When a thermal TiCl₄–SiHCl₃–H₂ ABC ALD cycle for TiSi₂ on the Si/Ti-terminated (131) face of C54-TiSi₂ (a < b < c) (doses: 10 Pa for 2 s then 100 Pa for 10 s then 100 Pa for 10 s, with 5 s purges) is calculated with a mean-field microkinetic model on rev-vdW-DF2 (worse than guessing on published processes) (remark: this model missed its lab check; some by-products' volatility is assumed; no growth of TiSi2; that may be false, as this functional puts deposition too far uphill; not yet steady), the net number of Si atoms deposited per unit area per cycle at 100 °C is 0.00 atoms/nm² and the net number of Ti atoms deposited per unit area per cycle at 100 °C is 0.00 atoms/nm².